Computed values

[DFT-PBEsol] trigonal hafnium tantalum carbide HfTa2C3(10-10) slab in P-3m1, trigonal, 11.0 Å film: density of states N(E) averaged over approximately EF ± 0.2 eV = 0.291 states/eV per atom
[DFT (r2SCAN)] WCrGe2Si2 in Amm2, (010) surface, 6.9 Å film (remark: doubtful): density of states N(E) averaged over approximately EF ± 0.2 eV = 0.768 states/eV per atom
[DFT (LDA)] delafossite PdCoO2 (remark: doubtful): density of states N(E) averaged over approximately EF ± 0.2 eV = 0.181 states/eV per atom
[DFT-PBE] gold (Au), (110) film, about 9 Å thick, with Ni for the outermost Au: density of states N(E) averaged over approximately EF ± 0.2 eV = 1.202 states/eV per atom, spin polarization ratio near the Fermi energy = -66.29 %, maximum local spin moment = 0.551 μB
[DFT-PBE] orthorhombic PtNiGeSi in Pmc2_1, orthorhombic: density of states N(E) averaged over approximately EF ± 0.2 eV = 0.240 states/eV per atom
[DFT-PBEsol] hexagonal Mg3Sn intermetallic in P6_3/mmc, hexagonal: density of states N(E) averaged over approximately EF ± 0.2 eV = 0.471 states/eV per atom
[DFT-PBEsol] Mo3Sn in P63/mmc, (0001) surface, 9.3 Å film: density of states N(E) averaged over approximately EF ± 0.2 eV = 0.483 states/eV per atom
[DFT (r2SCAN)] Li2GaPTe, (110) film, about 10 Å thick (on the ordered crystal's own axes), with Ag for the outermost Li: density of states N(E) averaged over approximately EF ± 0.2 eV = 0.271 states/eV per atom
[DFT-PBEsol] α-TiPt(100) slab, 9.3 Å film: density of states N(E) averaged over approximately EF ± 0.2 eV = 1.231 states/eV per atom
[revPBE+D3(BJ)] AuBiAsBr in R3m: density of states N(E) averaged over approximately EF ± 0.2 eV = 0.130 states/eV per atom
[DFT-PBE] theta-tantalum mononitride(11-20) slab, 5.9 Å film: density of states N(E) averaged over approximately EF ± 0.2 eV = 0.576 states/eV per atom
[revPBE] trigonal NiCu2Al3 intermetallic in P-3m1, trigonal, (10-10) surface plane, 7.1 Å film: density of states N(E) averaged over approximately EF ± 0.2 eV = 0.363 states/eV per atom